ordered In0.6Al0.4P0.6Sb0.4 (space group Imm2, no. 44), -0.5% uniaxial strain parallel to [100] / GW (G0W0@HSE06) / calculated min. direct gap 1.363 eV
Hg3PbSSe3 (space group P3m1, no. 156) / vdW-DF3-opt2 (remark: doubtful: the gap is so narrow that the bands may be crossed or inverted) / calculated min. direct gap 0.089 eV
Cu2BaO2 (space group I41/amd, no. 141) / HSEsol / calculated min. direct gap 2.617 eV
CdAu2SiS3Se (space group Cm, no. 8) / GW (G0W0@HSE06) / calculated min. direct gap 1.978 eV / median photon energy of the optical transitions 5.972 eV
AgC2N3 (space group Cmcm, no. 63), uniaxial strain ∥ [001]: +2%, transverse dimensions constant / TPSSh / calculated min. direct gap 4.098 eV
chalcopyrite-type ZnSiP2, +1.6% (001) biaxial strain, out-of-plane dimension fixed / r2SCAN50 / calculated min. direct gap 4.053 eV [experiment: unstrained ZnSiP2 (I-42d): smallest direct gap = 3.03 eV (80 K, thermoreflection)]
ordered GeSe0.5Te0.5 (space group Cm, no. 8), biaxially strained by +1.5% in the (001) plane / r²SCAN / calculated min. direct gap 0.874 eV
Sn2Pb3MgS6 (space group P3m1, no. 156), -1.5% (0001) biaxial strain, out-of-plane dimension fixed / HSE (remark: doubtful: the gap is so narrow that the bands may be crossed or inverted) / calculated min. direct gap 0.421 eV
Pb6Se5S (space group P-62m, no. 189) / HSE / calculated min. direct gap 0.209 eV
ZrPbSe3 (space group Pnma, no. 62) / HSE / calculated min. direct gap 1.605 eV
α-CF4 (space group C2/c) / r2SCAN+D4 / calculated min. direct gap 10.55 eV
C10H8BrN3O2 (space group P21/m) / evGW@r2SCAN / calculated min. direct gap 5.695 eV